Crystal & Functional & Result \\
\hline
the gas-phase oxidative addition RhH(CO)3 + CH3OH → RhH2(CH3O)(CO)3 & ωB97X-D3(BJ) & net charge on the Rh atom in reactant 1 by Hirshfeld partitioning 0.07 e; reacting O-H bond distance in reactant 2 0.96 angstrom; Mayer bond order of the second reactant's reacting oxygen–hydrogen bond 0.98; Hirshfeld charge at the O center of the second reactant -0.26 e \\
the gas-phase oxidative addition Rh(CH2CHCH2)(CO)2 + Cl2 → Rh(CH2CHCH2)Cl2(CO)2 & ωB97X-D3(BJ) & net charge on the Rh atom in reactant 1 by Hirshfeld partitioning 0.16 e; second-reactant Cl-Cl bond length for the bond that reacts 1.98 angstrom; Cl-Cl Mayer bond order (reacting bond, second reactant) 1.10; net atomic charge of the reacting Cl in reactant 2 by Hirshfeld partitioning 0 e \\
oxidative addition reaction Rh(CH$_2$CHCH$_2$)(CO) + SiHCl$_3$ → RhH(CH$_2$CHCH$_2$)(SiCl$_3$)(CO) in the gas phase & ωB97X-D3(BJ) & net charge on the Rh atom in reactant 1 by Hirshfeld partitioning 0.19 e; reacting Si-H bond distance in reactant 2 1.47 angstrom; Mayer bond order of the second reactant's reacting silicon–hydrogen bond 0.94; Hirshfeld charge at the Si center of the second reactant 0.35 e \\
gas-phase oxidative addition RhCp + HF → RhHCpF & ωB97X-D3(BJ) & net charge on the Rh atom in reactant 1 by Hirshfeld partitioning 0.23 e; reacting F-H bond distance in reactant 2 0.93 angstrom; Mayer bond order of the second reactant's reacting fluorine–hydrogen bond 0.97; Hirshfeld charge at the F center of the second reactant -0.22 e \\